DFT results

According to GGA-PBEsol, ScB₄N₅ (R3m) has a volume of 7 Å³/atom. At the PBE+rVV10L level, Pd₄SiGe₃ (I4mm) shows a volume of 16 Å³/atom. At the PET-OMat-S+D3(BJ) (machine-learned potential) level, ZnCdS₂ (P3m1) (biaxial ε∥ = -1.2%, (0001) plane) shows a volume of 22 Å³/atom. At the PET-MAD-S 1.6 (machine-learned potential) level, TiZr₂HfO₈ (Pm) (uniaxially strained by +3.6% along [100], zero transverse strain) shows an E_strained − E_unstrained of 9.639 meV per atom and a σ (uniaxial, tension positive) of 4.814 GPa.